Computed values

| Compound | Symmetry | Method | Result |
|---|---|---|---|
| SrP7 (strontium phosphide) | P21/c, #14 | r2SCAN shifted to the HSE06 gap | long-wavelength refractive index 3.04; electronic contribution to the dielectric constant 9.26; 589 nm refractive index 3.70; birefringence Δn at long wavelengths 0.394; birefringence at a wavelength of 589 nm 0.853; energy at which direct absorption first reaches 1 per micrometre 2.05 eV |
| RhPSe | Pmn21, #31 | DFT (r2SCAN) | bulk elastic modulus 154 GPa |
| C5H7AgO2 | P21/c, #14 | hybrid DFT (HSE06) | calculated minimum direct band gap 3.98 eV; calculated band gap with SOC 3.89 eV |
| CaAu(SeO3)2 | C2/c, #15 | DFT (r2SCAN) | magnitude of the Au spin magnetic moment with spin-orbit coupling 0.46 Bohr magnetons |
| ScMg2Ag8 | C2/m | DFT (r2SCAN) | bulk resistivity times mean free path along the axis where the product is largest 18.3 ×10⁻¹⁶ Ω m² |
| MgCo4In6 intermetallic | I-42m, #121 | DFT (r2SCAN) | d ln M/d ln V 0.86; bulk modulus under hydrostatic loading 80.9 GPa |
| Ni2PdPt intermetallic | Cmmm, #65 | DFT (r2SCAN) | ħω_p (intraband, unscreened) 6.09 eV; minimum Drude plasma frequency over polarization directions 5.63 eV; plasmonic figure of merit −ε′/ε″ at 633 nm 0.70; opaque-surface solar absorptance α_sol 27 %; luminous transmittance T_lum for a 10 nm thin film 21 %; width of the hyperbolic frequency range 0.00 eV |
| Ca4Pt3Ge | Pmm2 | DFT (r2SCAN) | volume per atom 23.8 Å³ per atom |
| MgRh2Ga | P4/mmm | DFT (r2SCAN) | C11 299 GPa; C12 102 GPa; C13 118 GPa; C33 283 GPa; C44 97.5 GPa; C66 82.8 GPa |
| magnesium tetrahydroborate (Mg(BH4)2) | F222, #22 | DFT (r2SCAN) | distance between the nearest boron and hydrogen atoms 1.22 angstrom; distance between the nearest magnesium and hydrogen atoms 2.01 angstrom |
| Ra3CaTa2O9 | P-3m1 | hybrid DFT (HSE06) | calculated E_gap 4.91 eV |
| Sr3In2Sn3 intermetallic | Cmcm, #63 | DFT (r2SCAN) | distance between the nearest indium and tin atoms 2.98 angstrom; distance between the nearest strontium and tin atoms 3.36 angstrom |